Compound & Space group & System & Functional & Remark & Result \\
\hline
MnP-type chromium monophosphide (101) surface & - & - & RPBE & on (101), nearest to Cr and P & dissociative adsorption barrier of gas-phase CO (RPBE) 1.16 eV; RPBE energy barrier for CO dissociation from the molecularly adsorbed state 2.58 eV; RPBE energy of the CO dissociation transition state relative to the gas-phase molecule and clean surface 1.16 eV \\
Sc$_{2}$Hf$_{3}$N$_{4}$ (010) surface & C2/m & - & RPBE & on (010), with the saddle 2.77 eV below the gas & dissociative adsorption barrier of gas-phase CO (RPBE) 0.00 eV \\
Hf2AlC MAX phase & P63/mmc & (0001) surface & RPBE & on the Hf side of (0001), nearest to Hf & dissociative adsorption barrier of gas-phase CO (RPBE) 0.00 eV \\